First-principles data

Si-I, substitutional gold atom adjacent to the vanadium interstitial, charge +2, spin 1, about C2v symmetry, nucleus: Si with 4 Si at 2.34 to 2.35 Å, 4.8 Å from the atom with the most spin, mean of 2 alike | DD-PBE0 on HSE06 geometries | local spin population from Voronoi analysis 0.020 electrons
hydroxylated (-111) facet of m-HfO2 bearing 2.3 terminal and 2.3 bridging OH groups plus 2.3 adsorbed H2O per nm², F atom (bonded to Hf of the surface) of reacted NF3 (split into FNO (with O from the slab, with no bond to the surface) and 2 × F (on Hf)), surface coverage 0.76 nm⁻² | HSE06 ΔSCF on r2SCAN+rVV10 geometries (remark: not checked against measurements; other products may be lower) | F 1s XPS chemical shift referenced to the F atom bonded to N in the free NF3 molecule -6.35 eV
otherwise clean Ge(111)-2×2 with adatoms, reaction CH3* + H* → CH4(g) (recombinative desorption) at an adatom and the nearest rest atom (Ge-CH3 and Ge-H), 1.66 nm² cell | HSE06-D3(BJ)//r2SCAN+rVV10 (remark: not checked against measurements) | energy change of reaction, final state = separated products 0.35 eV | surface reaction energy excluding product desorption 0.22 eV | desorption energy of the gaseous product 0.13 eV
α-quartz SiO2(0001) with 9.7 geminal silanols per nm², etch step (*O)2Si(OH)2 + HF(g) + HF(g) → (*O)2SiF(OH) + HF(g) + H2O(g) (HF replacing OH, with a second HF as the proton's relay), 1.44 nm² cell | RPBE//r2SCAN+rVV10 (remark: not checked against measurements) | coadsorption energy of the two molecules before reaction (negative = bound) -0.60 eV